Calculated properties

r²SCAN gives Zn₆SeTe₅ (P3m1) (uniaxial [11̄00] strain of -1%) a calculated E_gap of 1.2 eV.

PET-OMAD-S+D3(BJ) (machine-learned potential) gives the magnesium zinc oxide MgZnO₂ (Cm) ((001)-plane biaxial strain: -0.75%) a volume per atom of 12 A^3/atom.

LDA predicts that SnSSe (P-3m1) has a total DOS at the Fermi energy of 0.466 states/eV per atom.

GGA-PBE gives the potassium thallium tin fluoride KTlSnF₆ (P3m1) an enthalpy of formation of -2.5 eV atom⁻¹.